## Ti adsorbed on free-standing single-layer SnO
r2SCAN+rVV10 results
remark: the same atoms are lower as another defect; not checked against measurements
binding energy of the free neutral atom to the sheet (positive if bound): 2.88 eV

## reaction Cu(dmap)2* → Cu(CH3N(CH3)CH2CH(CH2)O)(dmap)* + H* on Al-terminated θ-CuAl2(001) precovered with 21.9 Cu per nm², 1.83 nm² cell, dmap: 1-dimethylamino-2-propoxide
RPBE//rev-vdW-DF2 results
remark: the layer has a lower arrangement that the search missed; the barrier may be far too high, as the path may not begin at the reactant's lowest pose; the surface itself rearranges; the layer rearranges into a lower form than its reference; the layer is metastable
energy of the transition state relative to the gas-phase reactant: 0.08 eV

## MoF* + * → Mo* + F* on Si-terminated tetragonal MoSi₂(112), with * a surface site
rev-vdW-DF2 results
remark: this method puts whole depositions too far uphill
reaction energy (each species adsorbed separately): 0.08 eV

## wurtzite AlN with a V_Al–O_N pair at the 180° (213̄0) domain boundary, an IDB* with a kink every 2½ cells, whose step moves those kinks, charge -2, defect at (0.333, 0.667, 0) and (-0.333, 0.333, 0) of the non-polar parent's cell, one defect per 82 Å² of wall
PBEsol on r2SCAN+rVV10 geometries results
remark: not checked against measurements; uncorrected for its images' field, which can attract the wall
highest overall climb for the wall to pass the defect (easier direction): 1.584 eV
highest overall climb for the wall to pass the defect (harder direction): 1.677 eV

## InGaZnO4 (space group P2/m), interstitial N, Ga and Zn ordered in rows, charge +2, spin 1/2, about Cs symmetry, nucleus: Zn with 3 O at 1.94 to 1.96 Å, 2.99 Å from the atom with the most spin, mean of 2 alike
DFT-HSE06 results
remark: the isotropic part lacks core polarization
isotropic ⁶⁷Zn hyperfine coupling a: 5.64 MHz
axial ⁶⁷Zn hyperfine coupling b (A∥ = a + 2b): 0.51 MHz

## pristine Cu(111), (cyclopentadienyl)tris(dimethylamido)hafnium adsorbed on a full inhibitor layer of aniline (bound by aniline → C6H6N* + ½ H2; 5.4 per nm²), 1.48 nm² cell
optB88-vdW//r2SCAN+rVV10 results
remark: not checked against measurements
molecular adsorption energy (negative if bound): -0.79 eV

## amorphous In-Ga-Zn oxide (In:Ga:Zn = 4:1:1), Ga atom (bonded to 5 O; 2.65 Å from the defect) at interstitial H (charge +1; as a hydroxyl; nearest metals Zn at 2.3 Å, In at 2.6 Å, Ga at 2.7 Å, In at 2.7 Å and In at 2.9 Å)
DFT-r2SCAN results
remark: not checked against measurements; a learned potential made the glass; includes a lasting rearrangement of the glass; without the cell's charged background, about 0.2 eV higher per unit of positive charge; with the core hole its sign may differ
initial-state Ga 1s binding-energy shift (relative to its element's mean in the defect-free film): 0.48 eV
initial-state Ga 1s binding-energy shift (relative to the same atom without the defect): 0.36 eV

## reactant adduct in the vapor-phase ligand-exchange step AlCl₃ + Si₂H₆ → AlHCl₂ + SiH₃SiH₂Cl, singlet
PBE0-D3(BJ)//ωB97X-D3(BJ) results
remark: not checked against measurements
enthalpy at 298 K relative to the separated reactants: -35.8 kJ/mol

## isolated slab with 8 metal-atom layers built from bulk P21/c ZrO₂ in the (011) orientation, 2×1 cell, bare
r2SCAN+rVV10 results
remark: not checked against measurements
surface stress along the cell's 10.26 Å edge (positive if tensile): -1.31 N/m
surface stress perpendicular to the cell's 10.26 Å edge (positive if tensile): 2.10 N/m
magnitude of the shear surface stress along the cell's 10.26 Å edge: 0.28 N/m

## reaction CCl₂BrI(g) + e⁻ → CCl₂Br⁺(g) + I⁻(g) + e⁻
r2SCAN-D4//ωB97X-D3(BJ) results
remark: not checked against measurements
thermochemical threshold energy at 0 K: 6.37 eV

## V-doped polar orthorhombic (Pca2_1) HfO₂ with V on 12.5% of the cation sites and compensating vacancies on 3.12% of the cation sites, stress-free, one quasi-random Hf27V4O64 cell, single domain, axis 1 the long one and 3 along the polarization as counted from fluorite
DFT-HSE06 results
remark: not checked against measurements
piezoelectric constant e33: -2.19 C/m²
piezoelectric constant e31: -3.12 C/m²
piezoelectric constant e32: -1.97 C/m²
piezoelectric constant e15: -0.49 C/m²
piezoelectric constant e24: 0.48 C/m²

## amorphous SiO₂ bearing 2.1 trimethylsiloxy groups and 2.1 OH groups per nm², etch step (*O)3Si(OSi(CH3)3) + HCl(g) → (*O)2SiCl(OSi(CH3)3) + *OH (HCl breaking the Si-O back bond), at the Si that starts bonded to O at 1.59, O at 1.61, O at 1.65 and O at 1.65 Å, whose 1.65 Å bond breaks, 1.45 nm² cell
transition-state theory on HSE06-D3(BJ)//r2SCAN+rVV10 with a ωB97M-V cluster correction results
remark: r2SCAN+rVV10 missed its lab check on barriers; one patch of a glass that a learned potential made; one site of one small amorphous model
log10 of the rate of crossing the barrier in s⁻¹ (from the gas at 1 Torr, per free site, 25 °C): -21.1
log10 of the rate of crossing the barrier in s⁻¹ (from the gas at 1 Torr, per free site, 250 °C): -11.0
log10 of the rate of crossing the barrier in s⁻¹ (from the gas at 1 Torr, per free site, 600 °C): -5.5
log10 of the rate constant of crossing the barrier in s⁻¹ (from the adsorbed state, 25 °C): -16.7
log10 of the rate constant of crossing the barrier in s⁻¹ (from the adsorbed state, 250 °C): -4.3
log10 of the rate constant of crossing the barrier in s⁻¹ (from the adsorbed state, 600 °C): 2.2